DFT results

Within r²SCAN, Y4NiRu2 [R-3m, no. 166] is found to have a ratio of absorption cross-section to particle volume for a small sphere suspended in water at wavelengths of 400 to 700 nm of 18 μm²/μm³ and a ratio of absorption cross-section to particle volume for a small sphere suspended in water at wavelengths of 700 to 1350 nm of 5.2 μm²/μm³.
Within r²SCAN, BaPdPtAl5 [Imm2, no. 44] is found to have a ratio of absorption cross-section to particle volume for a small sphere suspended in water at wavelengths of 400 to 700 nm of 19 μm²/μm³ and a ratio of absorption cross-section to particle volume for a small sphere suspended in water at wavelengths of 700 to 1350 nm of 5.0 μm²/μm³.
Within r2SCAN+rVV10, W3MoTe2Se4S2 [P3m1, no. 156] is found to have a ratio of absorption cross-section to particle volume for a small sphere suspended in water at wavelengths of 400 to 700 nm of 5.6 μm²/μm³ and a ratio of absorption cross-section to particle volume for a small sphere suspended in water at wavelengths of 700 to 1350 nm of 0.70 μm²/μm³.
Within r²SCAN, Ba2ZnGa3Sn4 [P-4m2] is found to have a ratio of absorption cross-section to particle volume for a small sphere suspended in water at wavelengths of 400 to 700 nm of 11 μm²/μm³ and a ratio of absorption cross-section to particle volume for a small sphere suspended in water at wavelengths of 700 to 1350 nm of 4.4 μm²/μm³.
Within r²SCAN, La3Mg3Pt2In [P-62m, no. 189] is found to have a ratio of absorption cross-section to particle volume for a small sphere suspended in water at wavelengths of 400 to 700 nm of 20 μm²/μm³ and a ratio of absorption cross-section to particle volume for a small sphere suspended in water at wavelengths of 700 to 1350 nm of 4.8 μm²/μm³.
Within r²SCAN, SrScPt2Al [I-4m2, no. 119] is found to have a ratio of absorption cross-section to particle volume for a small sphere suspended in water at wavelengths of 400 to 700 nm of 21 μm²/μm³ and a ratio of absorption cross-section to particle volume for a small sphere suspended in water at wavelengths of 700 to 1350 nm of 8.0 μm²/μm³.
Sc4TiPt5 [P4/mmm] was studied in r²SCAN, where its ratio of absorption cross-section to particle volume for a small sphere suspended in water at wavelengths of 400 to 700 nm equals 29 μm²/μm³ and its ratio of absorption cross-section to particle volume for a small sphere suspended in water at wavelengths of 700 to 1350 nm equals 4.9 μm²/μm³.
Zr6AgSb2 [P-62m, no. 189] was studied in r²SCAN, where its ratio of absorption cross-section to particle volume for a small sphere suspended in water at wavelengths of 400 to 700 nm equals 16 μm²/μm³ and its ratio of absorption cross-section to particle volume for a small sphere suspended in water at wavelengths of 700 to 1350 nm equals 4.7 μm²/μm³.
Within r²SCAN, LaPdIn6 [P4/mmm, no. 123] is found to have a ratio of absorption cross-section to particle volume for a small sphere suspended in water at wavelengths of 400 to 700 nm of 11 μm²/μm³ and a ratio of absorption cross-section to particle volume for a small sphere suspended in water at wavelengths of 700 to 1350 nm of 4.6 μm²/μm³.
Ta2CN [P4/mmm] was studied in r²SCAN, where its ratio of absorption cross-section to particle volume for a small sphere suspended in water at wavelengths of 400 to 700 nm equals 28 μm²/μm³ and its ratio of absorption cross-section to particle volume for a small sphere suspended in water at wavelengths of 700 to 1350 nm equals 1.4 μm²/μm³.
Within r²SCAN, K4NaMg3F12 [Im-3m, no. 229] is found to have a ratio of absorption cross-section to particle volume for a small sphere suspended in water at wavelengths of 400 to 700 nm of 0.19 μm²/μm³ and a ratio of absorption cross-section to particle volume for a small sphere suspended in water at wavelengths of 700 to 1350 nm of 1.2 μm²/μm³.
Within r²SCAN, Sr2Pd2Ga [C2/c] is found to have a ratio of absorption cross-section to particle volume for a small sphere suspended in water at wavelengths of 400 to 700 nm of 29 μm²/μm³ and a ratio of absorption cross-section to particle volume for a small sphere suspended in water at wavelengths of 700 to 1350 nm of 4.7 μm²/μm³.
Within r²SCAN, ThMgSn [I4/mmm] is found to have a ratio of absorption cross-section to particle volume for a small sphere suspended in water at wavelengths of 400 to 700 nm of 13 μm²/μm³ and a ratio of absorption cross-section to particle volume for a small sphere suspended in water at wavelengths of 700 to 1350 nm of 4.9 μm²/μm³.
La7Bi3N2 [I4/mmm] was studied in r2SCAN+rVV10, where its ratio of absorption cross-section to particle volume for a small sphere suspended in water at wavelengths of 400 to 700 nm equals 14 μm²/μm³ and its ratio of absorption cross-section to particle volume for a small sphere suspended in water at wavelengths of 700 to 1350 nm equals 13 μm²/μm³.
V3WCr2 [P4/mmm, no. 123] was studied in r²SCAN, where its ratio of absorption cross-section to particle volume for a small sphere suspended in water at wavelengths of 400 to 700 nm equals 8.5 μm²/μm³ and its ratio of absorption cross-section to particle volume for a small sphere suspended in water at wavelengths of 700 to 1350 nm equals 4.9 μm²/μm³.
Within r²SCAN, Sc2RhIrGa4 [Amm2, no. 38] is found to have a ratio of absorption cross-section to particle volume for a small sphere suspended in water at wavelengths of 400 to 700 nm of 18 μm²/μm³ and a ratio of absorption cross-section to particle volume for a small sphere suspended in water at wavelengths of 700 to 1350 nm of 6.0 μm²/μm³.
YRhPtIn [F-43m, no. 216] was studied in r²SCAN, where its ratio of absorption cross-section to particle volume for a small sphere suspended in water at wavelengths of 400 to 700 nm equals 22 μm²/μm³ and its ratio of absorption cross-section to particle volume for a small sphere suspended in water at wavelengths of 700 to 1350 nm equals 6.9 μm²/μm³.
ScAuAl [Pnma, no. 62] was studied in r²SCAN, where its ratio of absorption cross-section to particle volume for a small sphere suspended in water at wavelengths of 400 to 700 nm equals 20 μm²/μm³ and its ratio of absorption cross-section to particle volume for a small sphere suspended in water at wavelengths of 700 to 1350 nm equals 6.5 μm²/μm³.
Within r²SCAN, FePt2 [Cmcm, no. 63] is found to have a ratio of absorption cross-section to particle volume for a small sphere suspended in water at wavelengths of 400 to 700 nm of 11 μm²/μm³ and a ratio of absorption cross-section to particle volume for a small sphere suspended in water at wavelengths of 700 to 1350 nm of 3.6 μm²/μm³.
Within r²SCAN, In2Ga5 [C2/m] is found to have a ratio of absorption cross-section to particle volume for a small sphere suspended in water at wavelengths of 400 to 700 nm of 5.1 μm²/μm³ and a ratio of absorption cross-section to particle volume for a small sphere suspended in water at wavelengths of 700 to 1350 nm of 1.6 μm²/μm³.
Ca2Rh2Al [Immm, no. 71] was studied in r²SCAN, where its ratio of absorption cross-section to particle volume for a small sphere suspended in water at wavelengths of 400 to 700 nm equals 19 μm²/μm³ and its ratio of absorption cross-section to particle volume for a small sphere suspended in water at wavelengths of 700 to 1350 nm equals 7.6 μm²/μm³.
Y2MgIr2 [Immm, no. 71] was studied in r²SCAN, where its ratio of absorption cross-section to particle volume for a small sphere suspended in water at wavelengths of 400 to 700 nm equals 15 μm²/μm³ and its ratio of absorption cross-section to particle volume for a small sphere suspended in water at wavelengths of 700 to 1350 nm equals 6.1 μm²/μm³.
Mg7Pd2Ga2 [C2/m, no. 12] was studied in r²SCAN, where its ratio of absorption cross-section to particle volume for a small sphere suspended in water at wavelengths of 400 to 700 nm equals 12 μm²/μm³ and its ratio of absorption cross-section to particle volume for a small sphere suspended in water at wavelengths of 700 to 1350 nm equals 3.4 μm²/μm³.
Within r²SCAN, BaPtZnGe2 [I-4m2, no. 119] is found to have a ratio of absorption cross-section to particle volume for a small sphere suspended in water at wavelengths of 400 to 700 nm of 17 μm²/μm³ and a ratio of absorption cross-section to particle volume for a small sphere suspended in water at wavelengths of 700 to 1350 nm of 8.3 μm²/μm³.
MgIr4Ge6 [I-42m, no. 121] was studied in r²SCAN, where its ratio of absorption cross-section to particle volume for a small sphere suspended in water at wavelengths of 400 to 700 nm equals 8.4 μm²/μm³ and its ratio of absorption cross-section to particle volume for a small sphere suspended in water at wavelengths of 700 to 1350 nm equals 5.7 μm²/μm³.
RbIn4 [I4/mmm, no. 139] was studied in r²SCAN, where its ratio of absorption cross-section to particle volume for a small sphere suspended in water at wavelengths of 400 to 700 nm equals 18 μm²/μm³ and its ratio of absorption cross-section to particle volume for a small sphere suspended in water at wavelengths of 700 to 1350 nm equals 5.3 μm²/μm³.
Within r²SCAN, Ti3TlC [Pm-3m] is found to have a ratio of absorption cross-section to particle volume for a small sphere suspended in water at wavelengths of 400 to 700 nm of 11 μm²/μm³ and a ratio of absorption cross-section to particle volume for a small sphere suspended in water at wavelengths of 700 to 1350 nm of 4.8 μm²/μm³.
Within r2SCAN+rVV10, Bi3Te2Se [P-3m1] is found to have a ratio of absorption cross-section to particle volume for a small sphere suspended in water at wavelengths of 400 to 700 nm of 6.1 μm²/μm³ and a ratio of absorption cross-section to particle volume for a small sphere suspended in water at wavelengths of 700 to 1350 nm of 1.8 μm²/μm³.
Sc5GeTe4 [I4/m] was studied in r²SCAN, where its ratio of absorption cross-section to particle volume for a small sphere suspended in water at wavelengths of 400 to 700 nm equals 13 μm²/μm³ and its ratio of absorption cross-section to particle volume for a small sphere suspended in water at wavelengths of 700 to 1350 nm equals 12 μm²/μm³.
Within r²SCAN, Ho3Ru2Ge3 [Cmcm, no. 63] is found to have a ratio of absorption cross-section to particle volume for a small sphere suspended in water at wavelengths of 400 to 700 nm of 14 μm²/μm³ and a ratio of absorption cross-section to particle volume for a small sphere suspended in water at wavelengths of 700 to 1350 nm of 5.3 μm²/μm³.
LaZn3Ge2 [C2/m, no. 12] was studied in r²SCAN, where its ratio of absorption cross-section to particle volume for a small sphere suspended in water at wavelengths of 400 to 700 nm equals 11 μm²/μm³ and its ratio of absorption cross-section to particle volume for a small sphere suspended in water at wavelengths of 700 to 1350 nm equals 4.3 μm²/μm³.
Within r²SCAN, fcc Sn is found to have a ratio of absorption cross-section to particle volume for a small sphere suspended in water at wavelengths of 400 to 700 nm of 4.6 μm²/μm³ and a ratio of absorption cross-section to particle volume for a small sphere suspended in water at wavelengths of 700 to 1350 nm of 1.5 μm²/μm³.